| compound | system | functional | remark | result |
|---|---|---|---|---|
| non-crystalline HfO2 carrying 6.7 fluorine atoms per nm² of surface | surface O atom (bonded to Hf, and to W of the adsorbate; 2.6 Å below the adsorbate-free surface's top heavy atom) beside intact adsorbed WF6, at a coverage of 0.84/nm² | PBEsol ΔSCF on r²SCAN+rVV10 geometries | its lab check passed, but had no case like this; one small patch, and a learned potential made the glass; the surface is metastable, as it has a lower form; a bond of the surface opens | core-level O 1s binding energy (from the vacuum level of the adsorbate-free surface, calibrated to one measured line) 536.66 eV; core-level O 1s binding-energy shift (relative to the substrate's own line) 0.88 eV |
| α-cristobalite SiO2(101) with 4.9 Q³ silanols/nm² | O atom (in C4H12NO3Si; bonded to 2 O; accepting an H bond from O) of the adsorbed product of the step O-SiH2(NHtBu)* + O3 → O-SiH(NHtBu)(OOOH)* (earlier: SiH2(NHtBu)2 binds at O-H and loses NHtBu as tBuNH2), at a coverage of 0.61/nm² | r²SCAN ΔSCF on r²SCAN+rVV10 geometries | its lab check passed, but had no case like this; the product may have lower forms; less sure, as electrons probably drifted into a level that the hole pulls down | core-level O 1s binding energy (from the vacuum level of the adsorbate-free surface, calibrated to one measured line) 541.04 eV; core-level O 1s binding-energy shift (relative to the substrate's own line) 3.07 eV; final-state (screening) part of the O 1s shift (relative to the substrate's own line) -0.24 eV |